{"compound": "hydroxylated α-cristobalite SiO2(101) (single silanols, 4.9 OH/nm²)", "system": "C atom (in C8H19HfN2; bonded to 3 H and C; one of 4 alike) of the adsorbed product of the step O-Hf(NEt2)3* → O-Hf(NEt2)(NEtCHMe)* + HNEt2 (earlier: Hf(NEt2)4 binds at O-H and loses NEt2 as HNEt2), coverage 0.61 × 10¹⁴ cm⁻²", "method": "HSE06 ΔSCF on r2SCAN+rVV10 geometries", "remark": "its lab check passed, but had no case like this; the product may have lower forms", "EB(C 1s) (adsorbate-free surface E_vac = 0, calibrated to one experimental line) [eV]": 289.86}